Simulation summary

[transition-state theory on r2SCAN+rVV10] pristine (100) surface of TiN, reaction [C6H6N]* + GaMe3 → Me* + [C6H6N]GaMe2 (GaMe3 = trimethylgallium) at a full inhibitor layer of aniline (bound by aniline → C6H6N* + ½ H2; 4.5 per nm²), less one molecule per cell,, 1.78 nm² cell, gas at 10 Pa (remark: not checked against measurements; with estimated vibrations): Arrhenius activation energy of the reaction from the adsorbed state (250 °C) = 0.89 eV, log10 of the prefactor of the reaction from the adsorbed state in s⁻¹ (250 °C) = 10.6, log10 of the rate constant of the reaction from the adsorbed state in s⁻¹ (250 °C) = 2.0, log10 of the reverse rate constant in s⁻¹ (250 °C) = 12.4, Arrhenius activation energy of desorption of the gaseous product (250 °C) = 1.31 eV, log10 of the prefactor of desorption of the gaseous product in s⁻¹ (250 °C) = 19.8